DFT results

(CH3)3CNH2* dissociation into CH3C(CH2)(CH3)NH2* + H* on the Rh(111) surface at an acac coverage of 1.9 nm⁻², 1.57 nm² cell, acac: acetylacetonate by r2SCAN+rVV10//rev-vdW-DF2 (remark: the same calculation in rev-vdW-DF2 missed its lab check on clean surfaces' barriers; the slab's lower magnetic state isn't used; the clean surface's cell may differ in width) → transition-state energy relative to that on the clean surface, both referenced to the gas phase 0.10 eV
reaction Ru(dmpd)* → Ru* + dmpd* on Ru(10-15) precovered with 13.3 O per nm², 1.35 nm² cell, dmpd: 2,4-dimethylpentadienyl by r2SCAN+rVV10//rev-vdW-DF2 (remark: the same calculation in rev-vdW-DF2 missed its lab check on clean surfaces' barriers; the surface itself rearranges; the layer rearranges into a higher form than its reference, and a lower one may exist; the search may have missed a lower arrangement of the layer; the clean surface was searched harder than the layer; only an estimate, as no saddle converged; it binds differently on the clean surface; the clean surface's value is doubtful) → transition-state energy relative to that on the clean surface, both referenced to the gas phase 5.47 eV
the reaction CH3CH(CH3)OH* → CH3CH(CH3)O* + H* on Mo(110) precovered with 1.1 PhMe per nm², 1.75 nm² cell by rev-vdW-DF2 (remark: this method missed its lab check on clean surfaces' barriers; the clean surface's cell may differ in width) → transition-state energy relative to that on the clean surface, both referenced to the gas phase 0.08 eV